DFT results

According to DFT (r2SCAN), La₅IrIn₂ (space group Pbam, No. 55) has a C11 of 43.8 GPa, a C12 of 38.8 GPa, a C13 of 38.8 GPa, a C22 of 64.9 GPa, a C23 of 38.9 GPa and a C33 of 78.2 GPa. According to DFT (r2SCAN), La2O(CN2)2 (space group C2/c) has a C44 of 39.7 GPa, a C55 of 42.3 GPa, a C66 of 29.9 GPa, a C15 of 13.7 GPa, a C25 of 7.3 GPa and a C35 of 0.6 GPa. According to DFT (r2SCAN), Ba₃P₁₄ (space group P2₁/c, No. 14) has a C11 of 47.6 GPa, a C12 of 18.8 GPa, a C13 of 16.1 GPa, a C22 of 41.9 GPa, a C23 of 12.8 GPa and a C33 of 29.6 GPa. According to DFT (r2SCAN), TiMnAs (space group Pnma, No. 62) has a C44 of 89.6 GPa, a C55 of 75.1 GPa and a C66 of 118 GPa. According to DFT (r2SCAN), La₃Mg₂Al (space group P4/mmm, No. 123) has a C11 of 49.9 GPa, a C12 of 30.0 GPa, a C13 of 31.3 GPa, a C33 of 48.8 GPa, a C44 of 37.0 GPa and a C66 of 37.7 GPa. According to DFT (r2SCAN), Sc₄Ag₂ZnGa (space group R-3m, No. 166) has a C11 of 151 GPa, a C12 of 62.2 GPa, a C13 of 48.6 GPa, a C33 of 161 GPa, a C44 of 31.2 GPa and a C14 of -19.4 GPa. At the DFT (r2SCAN) level, CoIr₆Zn (space group C2/m, No. 12) shows a C11 of 530 GPa, a C12 of 230 GPa, a C13 of 177 GPa, a C22 of 467 GPa, a C23 of 233 GPa and a C33 of 519 GPa. According to r2SCAN+rVV10, La₆Ge₂PSe₃ (space group C2/m, No. 12) has a C44 of 68.0 GPa, a C55 of 33.8 GPa, a C66 of 30.2 GPa, a C15 of 18.4 GPa, a C25 of -8.8 GPa and a C35 of -6.6 GPa. At the DFT (r2SCAN) level, Cr₃Ir₅ (space group Amm2, No. 38) shows a C44 of 178 GPa, a C55 of 119 GPa and a C66 of 144 GPa. At the r2SCAN+rVV10 level, AgBO₂ (space group C2/c, No. 15) shows a C11 of 251 GPa, a C12 of 71.2 GPa, a C13 of 91.4 GPa, a C22 of 98.1 GPa, a C23 of 27.8 GPa and a C33 of 240 GPa. According to DFT (r2SCAN), Ca₄AuZn₃ (space group Pmm2, No. 25) has a C11 of 46.3 GPa, a C12 of 30.9 GPa, a C13 of 30.7 GPa, a C22 of 67.4 GPa, a C23 of 29.6 GPa and a C33 of 57.8 GPa. According to r2SCAN+U, Sr₃Mn₂VO₉ (space group P2/c, No. 13) has a C44 of 92.4 GPa, a C55 of 92.8 GPa, a C66 of 65.0 GPa, a C15 of 12.3 GPa, a C25 of 28.0 GPa and a C35 of -6.5 GPa.